Calculated properties

A Hf atom (bonded to 4 Br, and to 2 O of the surface) of intact adsorbed HfBr4 on a-HfO₂ (6.7 OH/nm²) (adsorbate coverage of 0.84 per nm²) was studied in r2SCAN+rVV10 (remark: one small patch, and a learned potential made the glass), where its shortest Hf–Br bond length equals 2.52 angstrom, its largest bonded Hf–Br distance equals 2.66 angstrom, its minimum adsorbate–substrate bond length d(Hf–O) equals 2.13 angstrom, its Hf-O bond length to surface (max) equals 2.14 angstrom and its z − z(top heavy atom of the adsorbate-free surface) equals 0.5 angstrom.